First-principles data

Y2Ru2Te (R-3m) by r2SCAN → atomic volume 24.4 Å³ per atom
Ti2Be (I4/mcm) by r2SCAN → atomic volume 14.0 Å³ per atom
CsTlGe2I6 (R3) by r2SCAN+rVV10 → atomic volume 41.1 Å³ per atom
MgNb2O5 (Cmcm) by PBEsol → atomic volume 12.4 Å³ per atom